Relaxed structures from a DFT study of an N vacancy near the interface of SiO2 on the polar faces of Al0.25Ga0.75N

They can include metastable forms and reference structures, such as a clean host or a free molecule. Learned potentials proposed many of the starting structures, and made any amorphous part.

A periodic cell (Al20Ga59H6N74O73Si33, charge -3), relaxed in r2SCAN:
265
Lattice="11.4786 0 0 -0.4415 11.4701 0 0.8757 -0.6175 24.9292" pbc="T T T"
N 2.247 8.836 0.391
N 8.447 7.179 0.484
N 4.575 11.048 0.534
N 9.349 4.153 0.637
N 5.383 7.921 0.64
N 6.196 4.887 0.703
N 3.25 5.713 0.671
N 0.107 6.444 0.656
N 1.814 0.406 0.811
N 7.17 1.9 0.817
N 0.98 3.396 0.789
N 10.695 9.559 0.792
N 7.735 10.319 0.788
N 10.315 1.131 0.877
N 4.077 2.696 0.901
Ga 7.98 5.399 1.247
Ga 1.87 7.023 1.24
Ga 10.246 7.711 1.224
Ga 4.044 9.286 1.189
Al 0.992 10.055 1.245
Ga 6.741 0.083 1.321
Ga 3.69 0.843 1.269
Ga 11.1 4.696 1.312
Ga 7.168 8.515 1.296
Al 0.534 1.661 1.413
Ga 8.953 2.389 1.381
Ga 2.731 3.97 1.399
Al 4.971 6.165 1.351
Al 9.431 10.852 1.409
Ga 5.852 3.161 1.474
N 1.037 9.961 3.132
N 6.716 0.089 3.246
N 3.664 0.844 3.212
N 11.104 4.69 3.242
N 7.969 5.439 3.215
N 4.951 6.205 3.238
N 1.915 6.998 3.207
N 10.215 7.714 3.182
N 7.101 8.481 3.222
N 4.046 9.208 3.158
N 0.553 1.662 3.255
N 8.907 2.405 3.308
N 2.747 3.994 3.314
N 9.381 10.793 3.266
N 5.846 3.197 3.368
Ga 1.879 0.326 3.816
Al 5.362 7.978 3.844
Al 2.322 8.752 3.844
Ga 10.723 9.503 3.846
Ga 10.264 1.127 3.905
Ga 4.054 2.63 3.941
Ga 0.974 3.437 3.926
Ga 9.332 4.202 3.915
Al 6.252 4.958 3.92
Al 3.205 5.736 3.895
Ga 0.108 6.474 3.861
Ga 8.451 7.213 3.878
Ga 7.59 10.277 3.901
Ga 4.505 11.016 3.9
Ga 7.14 1.868 3.955
N 1.793 0.324 5.694
N 5.359 7.996 5.733
N 2.337 8.726 5.744
N 10.225 1.119 5.818
N 4.032 2.639 5.843
N 0.93 3.454 5.839
N 9.376 4.207 5.848
N 6.255 4.946 5.804
N 3.169 5.755 5.781
N 0.126 6.439 5.816
N 8.451 7.224 5.815
N 10.692 9.498 5.776
N 7.545 10.301 5.836
N 4.536 10.974 5.805
N 7.107 1.828 5.875
Ga 0.547 1.617 6.426
Al 1.872 6.986 6.408
Ga 10.234 7.724 6.426
Al 4.081 9.242 6.42
Ga 1.002 10.045 6.408
Ga 9.347 10.786 6.413
Al 6.651 0.071 6.463
Ga 8.889 2.389 6.453
Ga 5.783 3.152 6.509
Ga 2.728 3.945 6.467
Al 11.119 4.687 6.452
Ga 8.002 5.441 6.517
Ga 4.944 6.231 6.511
Ga 7.104 8.495 6.477
Ga 3.528 0.807 6.667
N 6.631 0.081 8.344
N 0.556 1.596 8.341
N 11.108 4.669 8.331
N 1.855 6.996 8.299
N 4.158 9.069 8.294
N 9.328 10.778 8.339
N 8.873 2.381 8.363
N 2.722 4.038 8.393
N 10.206 7.743 8.356
N 7.09 8.458 8.433
N 1.008 10.125 8.351
N 5.736 3.181 8.456
N 7.962 5.416 8.464
N 5.019 6.196 8.496
Al 2.166 0.531 8.832
Ga 10.254 1.114 8.919
Ga 0.075 6.467 8.926
Ga 2.346 8.806 8.866
Ga 10.699 9.543 8.929
Ga 4.302 11.008 8.944
Ga 7.088 1.86 9.031
Al 3.909 2.698 9.022
Ga 0.993 3.373 9.014
Ga 9.349 4.147 9.028
Ga 7.525 10.287 8.975
Ga 3.207 5.75 9.063
Ga 8.455 7.22 9.091
Al 5.387 7.958 9.14
Al 6.247 4.899 9.155
N 1.844 0.393 10.838
N 10.245 1.133 10.835
N 11.595 6.505 10.85
N 2.298 8.743 10.826
Ga 3.726 0.891 10.874
N 4.071 2.821 10.903
N 10.684 9.542 10.912
N 7.599 10.298 10.897
N 7.217 1.894 10.963
N 0.957 3.322 10.97
N 9.391 4.1 10.953
N 8.491 7.235 11.037
N 6.305 4.943 11.122
N 3.153 5.772 11.073
N 5.334 8.025 11.11
Al 1.826 7.014 11.233
Ga 1.008 10.092 11.182
N 4.517 10.922 11.231
Ga 9.355 10.834 11.344
Al 0.516 1.539 11.493
Ga 11.174 4.679 11.497
Ga 6.687 0.12 11.602
Al 8.967 2.346 11.564
Ga 5.813 3.092 11.634
Ga 2.708 3.896 11.728
Ga 8.137 5.412 11.697
Ga 10.276 7.752 11.687
Ga 7.169 8.549 11.671
Al 3.933 9.247 11.736
Ga 4.954 6.219 11.82
O 11.72 0.977 13.126
O 5.437 2.199 13.19
O 11.409 5.17 13.239
H 10.516 7.914 13.195
O 9.323 2.121 13.26
H 2.628 3.889 13.257
O 3.039 9.016 13.278
O 7.085 0.024 13.352
O 8.726 5.315 13.431
O 7.549 8.945 13.433
O 5.018 6.227 13.683
O 9.155 11.028 13.903
Si 10.334 1.072 13.951
Si 7.576 10.426 14.065
Si 10.137 5.263 14.202
Si 5.424 2.394 14.756
Si 3.235 9.181 14.869
O 6.506 3.59 15.042
O 4.291 10.389 15.005
O 3.904 2.756 15.217
Si 4.4 6.353 15.159
O 10.207 6.564 15.224
O 10.281 4.035 15.257
O 3.156 5.297 15.319
O 10.763 1.494 15.469
O 3.794 7.811 15.475
O 6.945 10.415 15.582
O 5.873 1.159 15.711
O 1.312 3.29 15.691
Si 2.849 3.793 15.836
O 1.906 9.476 15.796
Si 5.468 11.031 15.897
Si 11.226 2.968 15.985
O 7.997 5.498 16.146
Si 7.347 4.003 16.331
O 5.429 6.224 16.444
Si 9.135 6.649 16.407
O 8.717 8.226 16.612
O 10.963 9.67 16.706
O 8.393 2.88 16.841
Si 1.031 9.389 17.15
O 3.146 3.821 17.417
Si 9.527 9.384 17.414
O 5.059 10.628 17.416
O 10.874 3.027 17.592
O 6.294 4.088 17.578
O 8.646 10.721 17.714
Si 5.85 5.612 17.887
O 9.717 6.237 17.872
O 1.111 7.956 17.963
Si 9.349 2.905 18.155
O 1.521 10.549 18.207
O 7.146 6.234 18.695
Si 3.261 4.638 18.777
O 4.567 5.605 18.864
O 9.939 8.889 18.91
Si 5.498 -0.384 18.952
O 9.168 1.547 19.004
O 1.971 5.592 18.956
Si 8.684 5.751 19.027
Si 8.587 0.046 19.058
O 4.561 0.936 19.134
O 8.892 4.14 19.124
O 7.007 0.077 19.274
Si 1.504 7.097 19.297
Si 1.754 -0.354 19.719
O 4.574 9.79 19.83
O 2.14 1.203 19.911
O 3.419 3.459 19.855
O 2.744 7.865 19.99
Si 3.618 1.878 20.074
Si 10.055 9.822 20.234
O 11.26 10.886 20.152
O 9.114 6.451 20.411
O 11.759 6.868 20.363
O 8.729 10.724 20.357
Si 3.369 9.164 20.721
O 2.228 10.311 20.779
Si 10.378 7.122 21.159
O 10.25 8.719 21.377
O 4.327 1.897 21.517
O 5.768 -0.267 22.069
O 3.668 8.705 22.257
Si 5.231 1.142 22.593
O 10.227 6.486 22.678
O 6.169 8.616 23.1
O 5.321 4.164 23.196
O 11.476 4.231 23.242
O 1.56 7.299 23.164
O 10.159 1.91 23.32
O 8.754 4.092 23.311
O 2.728 4.715 23.285
O 1.51 0.875 23.429
O 6.432 1.924 23.351
O 7.417 6.255 23.36
O 8.166 -0.57 23.509
O 4.686 6.59 23.477
O 8.74 8.334 23.499
Si 2.668 8.389 23.522
Ga 5.984 10.343 23.511
Ga 1.152 5.569 23.646
O 1.94 9.859 23.605
O 10.297 10.364 23.555
O 4.093 0.627 23.704
Ga 6.996 3.715 23.708
Si 8.966 6.757 23.683
Ga 11.244 0.599 23.846
Si 10.176 3.451 23.755
Si 4.179 5.07 23.807
Si 6.148 7.222 23.799
Si 2.665 -0.064 23.991
Si 8.832 9.861 23.955
H 8.006 1.256 24.722
H 1.885 2.782 24.694
H 11.508 9.028 24.701
H 5.044 2.139 24.82

A periodic cell (Al20Ga59H6N74O73Si33, charge -2, net moment 1 μB), relaxed in r2SCAN:
265
Lattice="11.4786 0 0 -0.4415 11.4701 0 0.8757 -0.6175 24.9292" pbc="T T T"
N 2.258 8.864 0.413
N 8.455 7.206 0.485
N 9.355 4.174 0.642
N 4.583 11.074 0.552
N 6.203 4.913 0.704
N 3.256 5.738 0.674
N 0.115 6.464 0.659
N 5.387 7.949 0.653
N 1.828 0.428 0.83
N 7.179 1.916 0.831
N 0.987 3.41 0.805
N 10.712 9.584 0.809
N 7.739 10.341 0.801
N 10.331 1.153 0.896
N 4.087 2.719 0.916
Ga 7.989 5.425 1.234
Ga 1.876 7.049 1.232
Ga 10.254 7.733 1.214
Ga 4.053 9.316 1.2
Ga 6.744 0.1 1.336
Ga 3.698 0.866 1.277
Ga 11.108 4.716 1.305
Al 4.978 6.192 1.346
Ga 7.175 8.537 1.297
Al 1.006 10.084 1.266
Al 0.55 1.674 1.435
Ga 8.964 2.41 1.377
Ga 2.737 3.997 1.39
Al 9.439 10.873 1.407
Ga 5.867 3.188 1.466
N 3.674 0.882 3.237
N 11.115 4.711 3.241
N 7.984 5.47 3.206
N 4.957 6.241 3.238
N 1.922 7.036 3.206
N 10.225 7.741 3.177
N 7.105 8.507 3.23
N 4.055 9.254 3.189
N 1.05 10.008 3.168
N 6.709 0.108 3.275
N 0.578 1.667 3.289
N 8.919 2.426 3.31
N 2.751 4.027 3.311
N 9.384 10.816 3.27
N 5.864 3.231 3.368
Ga 0.115 6.501 3.849
Al 5.367 8.012 3.849
Ga 10.726 9.525 3.838
Ga 1.91 0.356 3.87
Ga 10.27 1.145 3.899
Ga 7.154 1.893 3.946
Ga 4.069 2.681 3.907
Ga 0.98 3.461 3.92
Ga 9.34 4.229 3.901
Al 6.267 4.999 3.897
Al 3.21 5.773 3.878
Ga 8.463 7.243 3.869
Al 2.33 8.781 3.854
Ga 7.599 10.299 3.901
Ga 4.5 11.059 3.931
N 5.349 8.05 5.746
N 1.885 0.366 5.798
N 10.249 1.134 5.817
N 4.063 2.718 5.817
N 0.938 3.471 5.841
N 9.384 4.233 5.836
N 6.273 5.002 5.781
N 3.174 5.789 5.768
N 0.133 6.466 5.804
N 8.462 7.262 5.806
N 2.344 8.755 5.758
N 10.704 9.53 5.767
N 7.542 10.333 5.84
N 7.126 1.854 5.872
N 4.496 11.055 5.885
Ga 0.551 1.64 6.43
Ga 8.916 2.415 6.436
Ga 2.726 3.996 6.429
Al 11.124 4.718 6.435
Al 1.872 7.009 6.404
Ga 10.245 7.754 6.429
Al 4.067 9.281 6.445
Ga 0.998 10.042 6.413
Ga 9.357 10.801 6.418
Al 6.669 0.105 6.478
Ga 5.839 3.215 6.456
Ga 8.022 5.481 6.5
Ga 4.948 6.267 6.491
Ga 7.112 8.523 6.475
Ga 3.608 0.952 6.63
N 8.901 2.397 8.345
N 11.117 4.674 8.309
N 1.869 6.971 8.283
N 10.212 7.746 8.35
N 4.121 9.186 8.331
N 0.982 10.061 8.341
N 9.348 10.782 8.331
N 6.651 0.101 8.361
N 0.567 1.584 8.351
N 5.811 3.233 8.405
N 2.748 3.956 8.364
N 7.972 5.438 8.441
N 7.08 8.476 8.421
N 5 6.227 8.472
Ga 10.222 1.105 8.947
Al 4.061 2.728 8.881
Ga 0.08 6.477 8.934
Al 1.773 0.291 9.025
Ga 7.136 1.887 9.01
Ga 0.971 3.396 9
Ga 9.356 4.17 9.017
Ga 2.309 8.772 8.984
Ga 10.681 9.519 9.047
Ga 7.568 10.286 8.982
Al 6.267 4.953 9.138
Ga 3.2 5.727 9.056
Ga 8.459 7.234 9.087
Al 5.373 7.987 9.132
Ga 4.431 10.987 9.072
N 4.052 2.63 10.727
N 1.832 0.441 10.847
N 10.223 1.127 10.848
N 11.596 6.5 10.845
N 7.208 1.891 10.934
N 0.938 3.346 10.926
N 9.382 4.101 10.93
N 2.342 8.672 10.853
N 10.628 9.529 10.944
N 7.582 10.3 10.889
N 3.148 5.694 11.048
N 8.465 7.203 11.016
N 6.268 4.907 11.096
N 5.355 8.005 11.075
N 4.491 10.915 11.118
Ga 3.627 0.825 11.18
Al 1.835 6.993 11.262
Ga 9.351 10.811 11.448
Ga 6.704 0.111 11.55
Al 0.492 1.577 11.481
Ga 11.161 4.702 11.488
Al 8.953 2.359 11.553
Ga 5.784 3.055 11.566
Ga 2.705 3.837 11.625
Ga 7.176 8.529 11.647
Ga 8.123 5.4 11.694
Ga 10.259 7.768 11.684
Al 3.924 9.166 11.696
Ga 4.937 6.208 11.815
Ga 0.919 10.031 12.127
O 11.68 1.19 13.141
O 5.317 2.187 13.12
H 2.806 3.656 13.139
O 11.427 5.133 13.233
H 10.403 7.785 13.205
O 6.967 -0.036 13.312
O 9.206 2.149 13.261
O 3.293 8.854 13.303
O 8.735 5.287 13.41
O 7.55 8.934 13.405
O 5.008 6.191 13.665
O 9.113 11.068 13.713
Si 10.274 1.139 13.921
Si 7.54 10.421 14.009
Si 10.145 5.237 14.188
Si 5.396 2.368 14.709
Si 3.289 9.101 14.891
O 6.508 3.54 14.98
Si 4.392 6.293 15.149
O 4.299 10.345 15.056
O 3.887 2.717 15.201
O 10.28 3.993 15.224
O 10.213 6.524 15.22
O 3.135 5.239 15.259
O 10.675 1.457 15.467
O 6.983 10.443 15.546
O 5.868 1.137 15.649
O 3.811 7.74 15.555
O 1.296 3.219 15.659
Si 2.823 3.75 15.817
O 1.923 9.401 15.768
Si 5.489 11.018 15.896
Si 11.206 2.924 15.969
O 8 5.445 16.118
Si 7.344 3.949 16.287
O 5.439 6.118 16.406
Si 9.132 6.601 16.397
O 8.715 8.179 16.603
O 10.968 9.625 16.699
O 8.394 2.834 16.811
Si 1.044 9.347 17.123
O 3.118 3.799 17.394
Si 9.531 9.334 17.408
O 5.131 10.638 17.427
O 6.294 4.014 17.541
O 10.871 3 17.574
O 8.639 10.665 17.716
Si 5.856 5.538 17.862
O 9.715 6.187 17.86
O 1.121 7.932 17.968
Si 9.345 2.864 18.132
O 1.543 10.521 18.167
O 7.145 6.167 18.676
Si 3.254 4.607 18.758
O 4.572 5.555 18.836
O 9.937 8.836 18.905
Si 5.526 -0.397 18.969
O 9.186 1.505 18.979
O 1.973 5.567 18.954
Si 8.686 5.7 19.017
Si 8.601 0.008 19.058
O 4.58 0.915 19.147
O 8.887 4.089 19.111
O 7.027 0.061 19.318
Si 1.515 7.073 19.298
Si 1.766 -0.387 19.679
O 3.412 3.429 19.834
O 4.589 9.769 19.83
O 2.146 1.17 19.887
O 2.762 7.829 19.998
Si 3.617 1.853 20.067
O 11.272 10.846 20.108
Si 10.068 9.785 20.215
O 9.123 6.407 20.4
O 11.772 6.843 20.371
O 8.75 10.693 20.358
Si 3.377 9.143 20.711
O 2.228 10.28 20.753
Si 10.38 7.097 21.143
O 10.256 8.694 21.372
O 4.305 1.894 21.523
O 5.77 -0.248 22.076
O 3.671 8.714 22.261
Si 5.229 1.161 22.595
O 10.223 6.485 22.678
O 6.174 8.646 23.118
O 5.326 4.192 23.194
O 1.559 7.326 23.192
O 10.159 1.92 23.342
O 8.759 4.109 23.32
O 11.486 4.24 23.252
O 2.732 4.738 23.291
O 6.427 1.947 23.359
O 7.419 6.279 23.373
O 8.175 -0.541 23.526
O 1.524 0.903 23.452
O 4.69 6.617 23.491
Si 2.676 8.413 23.527
O 8.747 8.358 23.506
Ga 5.993 10.374 23.515
Ga 1.154 5.589 23.64
O 1.952 9.885 23.619
O 10.311 10.38 23.584
O 4.108 0.646 23.728
Ga 6.999 3.735 23.698
Si 8.971 6.78 23.68
Si 10.181 3.466 23.757
Si 4.184 5.095 23.805
Si 6.152 7.248 23.807
Ga 11.258 0.618 23.853
Si 2.678 -0.041 24.005
Si 8.838 9.883 23.963
H 8.016 1.262 24.735
H 1.885 2.777 24.709
H 11.537 9.058 24.717
H 5.057 2.15 24.833

A periodic cell (Al20Ga59H6N74O73Si33, charge -4, net moment 1 μB), relaxed in r2SCAN:
265
Lattice="11.4786 0 0 -0.4415 11.4701 0 0.8757 -0.6175 24.9292" pbc="T T T"
N 2.248 8.884 0.386
N 8.458 7.221 0.474
N 4.588 11.086 0.535
N 9.355 4.185 0.624
N 0.118 6.474 0.649
N 5.386 7.964 0.638
N 6.204 4.927 0.684
N 3.262 5.749 0.652
N 1.824 0.439 0.814
N 7.187 1.925 0.816
N 0.982 3.418 0.791
N 10.714 9.604 0.806
N 7.746 10.36 0.787
N 10.332 1.163 0.888
N 4.088 2.727 0.9
Ga 7.991 5.441 1.233
Ga 1.881 7.066 1.232
Ga 10.258 7.747 1.219
Ga 4.048 9.331 1.202
Ga 6.743 0.112 1.342
Ga 3.701 0.872 1.278
Ga 11.106 4.729 1.307
Al 4.98 6.206 1.339
Ga 7.175 8.553 1.302
Al 1.009 10.096 1.274
Al 0.55 1.686 1.436
Ga 8.966 2.424 1.381
Ga 2.734 4.011 1.373
Al 9.438 10.886 1.418
Ga 5.873 3.198 1.45
N 3.676 0.9 3.227
N 11.114 4.722 3.24
N 7.986 5.482 3.202
N 4.959 6.254 3.23
N 1.924 7.048 3.205
N 10.228 7.754 3.179
N 7.103 8.524 3.233
N 4.055 9.267 3.19
N 1.053 10.021 3.168
N 6.707 0.123 3.276
N 0.578 1.68 3.285
N 8.923 2.436 3.311
N 5.878 3.248 3.345
N 2.743 4.051 3.287
N 9.382 10.829 3.277
Ga 10.728 9.537 3.85
Ga 1.916 0.372 3.878
Ga 10.275 1.156 3.914
Ga 4.074 2.71 3.877
Ga 0.982 3.473 3.922
Ga 9.34 4.24 3.908
Al 6.271 5.011 3.895
Al 3.21 5.787 3.877
Ga 0.117 6.511 3.856
Ga 8.464 7.256 3.873
Al 5.365 8.027 3.854
Al 2.332 8.792 3.857
Ga 7.593 10.314 3.919
Ga 4.495 11.075 3.948
Ga 7.154 1.905 3.952
N 5.35 8.059 5.748
N 1.892 0.38 5.795
N 10.255 1.139 5.832
N 4.075 2.783 5.758
N 0.94 3.475 5.843
N 9.387 4.235 5.845
N 6.282 5.016 5.779
N 3.175 5.808 5.765
N 0.134 6.467 5.814
N 8.464 7.269 5.813
N 2.344 8.762 5.759
N 10.705 9.538 5.779
N 7.124 1.858 5.878
N 7.536 10.346 5.859
N 4.484 11.071 5.894
Ga 0.567 1.638 6.447
Ga 8.913 2.415 6.447
Ga 2.732 4.012 6.426
Al 11.127 4.716 6.446
Al 1.874 7.019 6.41
Ga 10.248 7.756 6.435
Ga 1.009 10.06 6.415
Ga 9.354 10.806 6.434
Al 6.643 0.113 6.501
Ga 5.835 3.226 6.453
Ga 8.026 5.487 6.508
Ga 4.95 6.275 6.493
Ga 7.111 8.528 6.482
Al 4.068 9.296 6.455
Ga 3.603 1.048 6.668
N 11.119 4.658 8.323
N 1.869 6.961 8.289
N 4.132 9.151 8.332
N 0.987 10.046 8.339
N 6.606 0.091 8.383
N 0.601 1.556 8.37
N 8.905 2.382 8.358
N 5.817 3.226 8.404
N 2.748 3.966 8.363
N 10.214 7.732 8.358
N 7.083 8.467 8.432
N 9.339 10.778 8.353
N 7.976 5.43 8.454
N 5.007 6.216 8.476
Al 4.044 2.667 8.816
Ga 10.25 1.104 8.948
Ga 0.086 6.464 8.937
Al 1.867 0.256 9.05
Ga 7.125 1.866 9.015
Ga 0.986 3.375 9.004
Ga 9.355 4.155 9.027
Ga 2.321 8.764 8.983
Ga 10.698 9.51 9.029
Ga 7.533 10.289 8.983
Al 6.263 4.935 9.135
Ga 3.206 5.716 9.056
Ga 8.46 7.228 9.095
Al 5.375 7.973 9.139
Ga 4.322 10.97 9.128
N 4.042 2.59 10.689
N 1.785 0.394 10.888
N 10.221 1.12 10.859
N 7.208 1.866 10.944
N 0.94 3.321 10.937
N 9.384 4.081 10.949
N 0.128 6.482 10.855
N 2.363 8.653 10.853
N 10.643 9.504 10.933
N 7.579 10.284 10.9
Ga 3.633 0.731 11.05
N 8.47 7.188 11.031
N 6.268 4.883 11.098
N 3.156 5.671 11.057
N 5.371 7.967 11.091
Al 1.851 6.98 11.262
N 4.529 10.845 11.251
Ga 9.359 10.789 11.344
Al 0.491 1.553 11.511
Ga 5.763 3.021 11.529
Ga 11.171 4.682 11.487
Ga 6.701 0.089 11.595
Al 8.946 2.336 11.575
Ga 2.726 3.79 11.604
Ga 8.118 5.381 11.691
Ga 10.27 7.753 11.681
Ga 7.18 8.518 11.665
Al 3.939 9.125 11.724
Ga 4.943 6.18 11.817
Ga 0.931 10.043 12.126
O 5.335 2.217 13.126
H 2.815 3.644 13.128
O 11.67 1.169 13.176
O 11.412 5.108 13.244
H 10.404 7.771 13.204
O 9.215 2.125 13.287
O 3.285 8.722 13.315
O 7.048 0.025 13.355
O 8.714 5.276 13.425
O 7.543 8.952 13.426
O 5.027 6.18 13.686
O 9.13 11.052 13.907
Si 10.272 1.113 13.969
Si 7.56 10.431 14.057
Si 10.129 5.233 14.188
Si 5.388 2.376 14.703
Si 3.283 9.065 14.877
O 6.5 3.538 15.017
O 4.245 10.356 14.997
O 3.881 2.743 15.197
Si 4.409 6.303 15.162
O 10.199 6.528 15.218
O 10.266 4.014 15.259
O 3.126 5.276 15.275
O 10.696 1.482 15.507
O 5.826 1.132 15.648
O 3.873 7.761 15.605
O 6.916 10.405 15.571
O 1.294 3.263 15.685
Si 2.826 3.779 15.814
O 1.915 9.353 15.759
Si 5.43 11.008 15.866
Si 11.208 2.95 15.989
O 7.99 5.443 16.14
Si 7.34 3.945 16.312
O 5.44 6.09 16.431
Si 9.123 6.6 16.396
O 8.699 8.177 16.599
O 10.963 9.609 16.679
O 8.398 2.834 16.828
Si 1.036 9.33 17.106
O 3.145 3.814 17.391
Si 9.525 9.335 17.385
O 5.031 10.625 17.393
O 10.875 3.024 17.6
O 6.308 4.006 17.584
O 8.653 10.681 17.683
Si 5.857 5.529 17.889
O 9.711 6.191 17.861
O 1.105 7.925 17.966
Si 9.348 2.872 18.147
O 1.529 10.517 18.139
O 7.144 6.173 18.694
Si 3.253 4.609 18.762
Si 5.494 -0.4 18.93
O 4.576 5.549 18.867
O 1.969 5.566 18.943
O 9.921 8.839 18.885
Si 8.589 0.008 19.024
O 9.177 1.506 18.983
Si 8.687 5.709 19.024
O 4.569 0.925 19.125
O 8.889 4.098 19.126
O 7.009 0.047 19.236
Si 1.511 7.071 19.294
Si 1.747 -0.392 19.652
O 3.384 3.424 19.832
O 4.571 9.778 19.815
O 2.136 1.162 19.865
O 2.767 7.824 19.976
Si 3.605 1.849 20.058
O 11.246 10.862 20.065
Si 10.051 9.791 20.193
O 8.721 10.685 20.326
O 9.127 6.424 20.398
O 11.771 6.842 20.365
Si 3.365 9.143 20.7
O 2.198 10.263 20.721
Si 10.385 7.108 21.148
O 10.267 8.709 21.349
O 4.302 1.888 21.503
O 5.771 -0.247 22.061
O 3.662 8.718 22.241
Si 5.23 1.161 22.584
O 10.224 6.502 22.672
O 6.18 8.654 23.086
O 5.327 4.202 23.164
O 11.483 4.26 23.226
O 1.55 7.342 23.163
O 10.175 1.936 23.313
O 6.428 1.956 23.328
O 8.758 4.107 23.286
O 2.737 4.76 23.261
O 1.524 0.919 23.428
O 7.426 6.298 23.356
O 8.179 -0.533 23.494
O 4.699 6.627 23.465
Si 2.663 8.43 23.518
O 8.758 8.379 23.485
Ga 5.996 10.379 23.513
O 10.312 10.402 23.549
Ga 1.158 5.602 23.642
O 1.947 9.907 23.577
O 4.103 0.658 23.707
Si 10.182 3.48 23.742
Ga 6.998 3.746 23.691
Si 8.973 6.803 23.681
Si 4.189 5.107 23.789
Si 6.155 7.264 23.796
Ga 11.262 0.634 23.856
Si 2.674 -0.027 23.994
Si 8.845 9.903 23.953
H 8.031 1.265 24.72
H 1.873 2.782 24.696
H 11.537 9.079 24.714
H 5.052 2.158 24.818
